Simulation summary

## BiAlTeCl4 (I-4)
r2SCAN+rVV10 and r2SCAN results
second-order elastic constant C16: 0.0 GPa

## ZnBeS2 (P-4m2)
r²SCAN results
second-order elastic constant C11: 161 GPa
second-order elastic constant C12: 33.1 GPa
second-order elastic constant C13: 66.3 GPa
second-order elastic constant C33: 136 GPa
second-order elastic constant C44: 63.0 GPa
second-order elastic constant C66: 32.7 GPa

## BaO3 (Aea2)
r²SCAN results
second-order elastic constant C11: 69.3 GPa
second-order elastic constant C12: 60.9 GPa
second-order elastic constant C13: 25.9 GPa
second-order elastic constant C22: 112 GPa
second-order elastic constant C23: 45.0 GPa
second-order elastic constant C33: 77.1 GPa

## Zn2VO3(PO4) (Cm)
r²SCAN results
second-order elastic constant C46: -17.4 GPa